Simulation summary

Within GGA-PBE, orthorhombic Ba2TiSnO6 (Pmm2, no. 25) (+1.6% strain applied along the [001] axis) is found to have a CBM effective mass of 0.37 m_0. orthorhombic Ga2AlPAs2 (Imm2, no. 44) (ε = +2.4% along [001], all other strain components zero) was studied in HSE06@PBE, where its calculated E_gap equals 1.58 eV. Within GGA-PBE, tetragonal CrTiN2 (P4/mmm, no. 123) (-3% strain applied along the [001] axis) is found to have a DOS near EF (about ±0.2 eV) of 0.347 states/eV per atom, a mean Fermi velocity ⟨vF⟩ of 5.240 10⁵ m/s, a spin polarization P close to the Fermi level of -10.72 %, a largest atomic spin magnetic moment of 2.257 μB, an E_strain of 17.47 meV per atom and a σ_uniaxial (tensile > 0) of -20.31 GPa. alpha-lithium aluminum oxide was studied in GGA-PBEsol, where its calculated E_gap equals 6.20 eV. Within PBE+rVV10L, orthorhombic scandium niobate (Cmmm, no. 65) is found to have a CBM effective mass of 0.85 m_0. Within LAK, orthorhombic LuBi2 (Cmce, no. 64) (remark: doubtful: it includes the strain energy of another functional's geometry) is found to have an enthalpy of formation of -0.21 eV atom⁻¹. 24R-silicon carbide (biaxially strained by +3.6% in the (0001) plane) was studied in DFT-LDA, where its unit cell dimension a equals 3.178 Å, its lattice constant c equals 59.76 Å, its theoretical density equals 3.058 g/cm³, its average nearest-neighbor distance ⟨dNN⟩ equals 1.887 Å, its minimum first-shell distance around C equals 1.886 Å and its d_max from C to its first coordination shell equals 1.933 Å. When unstrained SiC (27R, R3m) is measured, a = 3.08, c = 68 Å. When unstrained SiC (4H, P63mc) is measured, the density is 3.2 g/cm³. Within GFN1-xTB (tight binding), a 2D sheet of silicon is found to have a mean 2D Young's modulus of 57.01 N/m. Within GGA-PBEsol, trigonal CoNiCu2 (P3m1, no. 156) (biaxially strained by -1.6% in the (0001) plane) is found to have a DOS near EF (about ±0.2 eV) of 0.651 states/eV per atom, a spin polarization P close to the Fermi level of -34.24 %, a largest atomic spin magnetic moment of 1.633 μB, an E_strain of 8.369 meV per atom and a direction-averaged in-plane stress σip (positive for tension) of -7.326 GPa. hexagonal CaCdPb (P-62m, no. 189) (lattice parameters set to CaCdSn values) was studied in revPBE, where its DOS near EF (about ±0.2 eV) equals 0.157 states/eV per atom. Within HSE06@PBE, Sr2AlSbO6 (Fm-3m) (+2.25% uniaxial strain along [110]) is found to have a calculated minimum vertical band gap of 3.456 eV. Within GGA-PBE, monoclinic W3MoGe3Si5 (Cm, no. 8) (+1.6% strain applied along the [001] axis) is found to have a DOS near EF (about ±0.4 eV) of 0.182 states/eV per atom, an E_strain of 4.308 meV per atom and a σ_uniaxial (tensile > 0) of 6.024 GPa.